First-principles data

At the RPBE on rescaled r²SCAN geometries level, the Mg-N pair (Mg on Mo's site and interstitial N) in Mo [Im-3m] (108-site supercell, 3.51 Å apart, sharing 2 host neighbours, N beside 6 Mo) (remark: not checked against measurements; the interaction reaches far, so further shells and periodic images may matter) shows a binding energy of the complex (positive if association is favoured) of 0.232 eV.